Simulation summary

r²SCAN+rVV10 with HSE06 band edges predicts that P-3m1 HfS2(0001) on P63/mmc WSe2(0001) has a valence band offset (HfS2 relative to WSe2) of -1.81 eV and a conduction band offset (HfS2 relative to WSe2) of -1.38 eV. r²SCAN+rVV10 gives tetragonal lanthanum oxytelluride (103) covered by cubic lanthanum(110) (remark: this method failed a lab check: work of separation) an interfacial work of separation of 1.18 J m⁻². r²SCAN+rVV10 with HSE06 band edges predicts that Ni(001) on LiTaO3(10−10) (lithium niobate structure) has a Schottky barrier to the conduction band of 1.61 eV. r²SCAN+rVV10 gives P63/mmc C(0001) on P-3m1 Ti2O(0001) an interfacial work of separation of 2.18 J m⁻², a minimum distance across the interface d_min of 2.20 Å and a Φ(C) − Φ(Ti2O) of -0.40 eV. r²SCAN+rVV10 with HSE06 band edges predicts that tetragonal CuPN2(110) with a hexagonal molybdenum disulfide (0001) overlayer has a valence band offset (MoS2 relative to CuPN2) of 0.29 eV and a conduction band offset (MoS2 relative to CuPN2) of -1.55 eV. r²SCAN+rVV10 gives ML phosphorene supported on hafnium ditelluride an unrelaxed work of separation W_sep of 0.283 J m⁻², a height of the monolayer above the substrate surface of 3.534 Å, a work function Φ of the contact of 4.827 eV and a vacuum level change (sheet-covered minus bare surface) of 0.070 eV. r²SCAN with HSE06 band edges predicts that the interface between Rh2Si and AlGaSb2(110) (remark: this method failed a lab check: a barrier's change between two contacts on one III–V crystal; this method failed a lab check: a barrier's change between two nitrides or other such compounds on Si or Ge) has a Schottky barrier to the conduction band of 0.47 eV and a Schottky barrier to the valence band of 0.37 eV. r²SCAN+rVV10 predicts that monoclinic calcium dialuminate (100) covered by tetragonal iron(II) fluoride (101) has an interfacial work of separation of 1.31 J m⁻², a minimum distance across the interface d_min of 1.81 Å and a dipole-induced potential shift at the interface of 1.36 eV. r²SCAN+rVV10 predicts that monoclinic Ag2SiS3(10-1) covered by hexagonal zinc oxide (0001)A has an interfacial work of separation of 0.73 J m⁻², a minimum distance across the interface d_min of 1.63 Å and a dipole-induced potential shift at the interface of -0.57 eV. r²SCAN with hybrid band edges gives gallium nitride with an a-Be0.7B0.3O0.84N0.21 overlayer (remark: a learned potential made the glass; this method failed a lab check: barrier for electrons) a conduction band offset (Be0.7B0.3O0.84N0.21 relative to GaN) of 3.631 eV. r²SCAN+rVV10 gives barium(110) on niobium monoboride (010) an interfacial work of separation of 1.50 J m⁻², a min(W_sep, 2γ_metal) of 0.80 J m⁻², a wetting angle of 0 degrees and an interfacial spacing d of 2.77 Å. r²SCAN+rVV10 predicts that rhombohedral potassium lanthanum sulfide (0001) covered by trigonal titanium ditelluride (0001) has a minimum distance across the interface d_min of 3.33 Å and a dipole-induced potential shift at the interface of 2.16 eV. r²SCAN+rVV10 with HSE06 band edges gives a tetragonal pentatantalum trisilicide (101)/orthorhombic zinc germanium nitride (010) stack (remark: this method failed a lab check: a barrier's change between two metals on one substrate) a Schottky barrier to the conduction band of 0.93 eV and a Schottky barrier to the valence band of 2.34 eV. r²SCAN+rVV10 predicts that tetragonal AgIn5Se8(001) covered by cubic copper(100) has a minimum distance across the interface d_min of 2.35 Å and a dipole-induced potential shift at the interface of -0.52 eV. r²SCAN+rVV10 with HSE06 band edges predicts that Imma BaAg2(121) on P63/mmc Zr2N2S(0001) (remark: this method failed a lab check: a barrier's change between two metals on one substrate) has a Schottky barrier to the conduction band of -0.19 eV and a Schottky barrier to the valence band of 1.63 eV. r²SCAN+rVV10 predicts that Fd-3m Bi2Sn2O7(110) on R-3c LaAlO3(11-20) has an interfacial work of separation of 1.26 J m⁻², a minimum distance across the interface d_min of 1.86 Å and a dipole-induced potential shift at the interface of -0.48 eV.